Computed values

At the PBE level, a sheet of MgZnCl4 shows a CBM depth below vacuum of 3.45 eV.
At the PBEsol level, Li4 O6 Ta1 Y1 [C2] shows a bulk modulus B of 106 GPa.
According to PBE, Pd2 Pt1 [Immm] has a calculated electronic band gap of 0.00 eV.
According to LDA, Ge1 Si1 Sn2 [P4̄m2] (external pressure of 3 GPa) has a calculated electronic band gap of 0.29 eV.